| crystal | functional | remark | log k upper limit (base 10, k in s⁻¹) at 300 °C and 100 Pa N2 |
|---|---|---|---|
| gas-phase reaction CH2CCHNCH2 → CH2CCH + CH2N | a collision-limit estimate on CCSD(T)//PBE0-D3(BJ) with Lindemann falloff | not checked against measurements | -6.0 |